First-principles data

We ran r2SCAN+D4 on a sheet of CaPS3 (R-3) (4 layers) and found that its energy of cleavage is 0.20 J/m^2.
We ran r²SCAN on the Ta_Nb defect (next to 6 Nb and 2 Ti) in TiNb8 (I4/mmm) (site fraction 1/24) and found that its DOS within ~0.4 eV of EF is 1.407 states/eV per atom.
When the (010) facet of Rb2Se5 (C2/m) (12.7 Å slab) is calculated with HSE06, the VBM depth below vacuum is 4.65 eV.
We ran r²SCAN on the (100) surface of Cs2IrCl4Br2 (I4/mmm) (3.7 Å film) and found that its surface energy σ is 0.15 J/m^2.
When Mn3Cr5Fe3Si5 (R3m) is calculated with MACE-MPA-0 (machine-learned potential), the polycrystalline transverse sound velocity is 3.553 km s⁻¹ and the Debye temperature from elastic wave velocities is 526.4 K.
We ran PBEsol+DMFT on the Mn_Cu defect in Pt2CuAl (P4/mmm) (25% Mn-doped) and found that its largest paramagnetic-state d-shell local moment at long times is 3.773 μB and its largest instantaneous d-shell moment m_inst is 3.901 μB.
We ran HSE12s on the (110) facet of Mg3PtAu2 (P4/mmm) (9.0 Å slab) and found that its calculated band gap is 0.00 eV.
We ran r²SCAN on the Rh_Ag defect in L12 Pt3Ag (site fraction 1/8) and found that its substitution energy is -0.16 eV.
We ran HSE06 on Mn substituting for Ta in TaCo2 (Fd-3m) (25% Mn) and found that its DOS within ~0.4 eV of EF is 0.451 states/eV per atom, its spin polarization around the Fermi energy is -1.76 %, its net magnetic moment of the simulation cell (spin only) is 20.83 μB and its largest local spin magnetic moment μ_spin is 4.211 μB.
We ran MS-B86bl on the (010) facet of Ga2PAs (P2_1/m) (9.8 Å slab) and found that its conduction band minimum below the vacuum level is 3.99 eV.
When BeHgZnTe3 (Imm2) is calculated with PET-OMat-S+D3(BJ) (machine-learned potential) (remark: without LO-TO splitting), the ω_max(Γ) is 453 1/cm.
When Sn2S3 (tin sesquisulfide) (P2_1/m) is calculated with r2SCAN+rVV10, the lattice constant a is 7.646 Å, the unit-cell edge length b is 3.757 Å, the unit-cell parameter c is 8.509 Å, the D_calc is 4.579 g cm⁻³, the average nearest-neighbor distance is 2.595 Å and the conventional unit cell angle β is 98.16 deg. In experiments on Sn2S3 (ottemannite, Pnma), the density is 4.87 g/cm³ (synthetic).
When RbKNaSb (P-3m1) is calculated with PBEsol, the calculated max. energy gap near EF is 0.387 eV and the calculated E_LUMO − E_HOMO is 0.387 eV.
When a neutral Ti vacancy (site 2 of 4) in ZrTi7N8 (Cmmm) (32-atom cell) is calculated with r2SCAN+rVV10, the DOS within ~0.4 eV of EF is 0.367 states/eV per atom.
When the (11-20) facet of NbAu2 (P6/mmm) (6.9 Å slab) is calculated with rev-vdW-DF2, the work function Φ is 5.36 eV.
When the Y_Te defect in alpha-tellurium dioxide (site fraction 1/8) is calculated with r²SCAN, the lattice constant a is 4.943 Å, the unit-cell parameter c is 7.393 Å and the average distance from the dopant site to its 4 nearest neighbors is 2.248 Å.
When the N_i⁰ defect in Mg7Au (Fm-3m) (in the gold-rich limit, using a cell of 64 atoms) is calculated with r2SCAN+D3(BJ)-ATM (remark: doubtful: the cell's symmetry or starting geometry may have kept it from a lower structure), the E_f is -1.30 eV.
We ran mTASK on an ultrathin sheet of Pt2Se3Te (C2/m) (3 layers thick) and found that its VBM depth below vacuum is 4.53 eV.
We ran LAK on an ultrathin sheet of Sb4SSeTe4 (Cm) (number of layers: 1) and found that its calculated band gap is 0.94 eV.
We ran HSE06 on the (11-20) surface of LiBaP (P63/mmc) (11.2 Å film) and found that its VBM depth below vacuum is 3.32 eV.
When the (001) facet of Pd8CuSi2 (Immm) (11.4 Å slab) is calculated with PBEsol, the work function Φ is 5.14 eV.
When HfTa2TiSi2 (Pmc2_1) is calculated with MACE-MPA-0 (machine-learned potential), the polycrystalline transverse sound velocity is 2.958 km s⁻¹ and the Debye temperature from elastic wave velocities is 384.4 K.
When Ba2BiNbO6 (C2/m) is calculated with MACE-MPA-0 (machine-learned potential), the volume per atom is 16.4 Å^3/atom.
We ran PBEsol on the (110) facet of Ca3Mg4La (P4/mmm) (8.3 Å slab) and found that its work function Φ is 3.18 eV.
When Pd2AuSn4 (R-3m) is calculated with PBEsol, the volume per atom is 21.6 Å^3/atom.
We ran HSE06 on YCrPt6 (P4/mmm) and found that its largest local spin magnetic moment μ_spin is 3.465 μB.
We ran r2SCAN+D3(BJ) on an ultrathin sheet of Hf2Ti2VSe10 (C2/m) (2 layers thick) and found that its energy of cleavage is 0.40 J/m^2.
We ran BEEF-vdW on the (110) facet of Nb3Rh (Fm-3m) (9.0 Å slab) and found that its DOS within ~0.2 eV of EF is 0.926 states/eV per atom.
When a neutral Cr vacancy (site 1 of 3) in V3Cr5 (Cmmm) (32-atom cell) is calculated with N12, the DOS within ~0.4 eV of EF is 0.990 states/eV per atom.
We ran r²SCAN on the V_Sc⁰ defect (site 2 of 3) in Sc5BiSe4 (Immm) (calculated in a cell of 30 atoms) and found that its average outward displacement of the defect's nearest neighbors is -0.030 Å and its maximum displacement of a host atom from its unrelaxed position is 0.160 Å.
When Mg7In2 (P-31m) is calculated with OFR2, the calculated band gap is 0.00 eV.
When La3GeS2 (P-3m1) is calculated with SOGGA, the DOS within ~0.2 eV of EF is 0.453 states/eV per atom.